r²SCAN run on YCr in No. 57 finished: volume per atom = 24 Å^3/atom
r²SCAN run on Zn2Al5P9 in No. 119 finished: volume per atom = 20 Å^3/atom
r²SCAN run on SnP2S6 in No. 146 finished: volume per atom = 24 Å^3/atom
r²SCAN run on YSc4N5 in C2/m finished: volume per atom = 12 Å^3/atom
r²SCAN+rVV10 run on Pt4CuSb3 in No. 12 finished: volume per atom = 19 Å^3/atom
r²SCAN run on Pt2WO5 in No. 1 finished: volume per atom = 13 Å^3/atom
r²SCAN+rVV10 run on Ru3As2 in No. 2 finished: volume per atom = 16 Å^3/atom
r²SCAN+U run on MnInF5 in No. 55 finished: volume per atom = 15 Å^3/atom
r²SCAN run on Mn2Ir4Al3 in I4/mmm finished: volume per atom = 14 Å^3/atom
r²SCAN run on Ti4Mn4AlH2 in Cmcm finished: volume per atom = 13 Å^3/atom
r²SCAN run on W3Te in No. 129 finished: volume per atom = 19 Å^3/atom
r²SCAN run on MgTi3B in Pm-3m finished: volume per atom = 17 Å^3/atom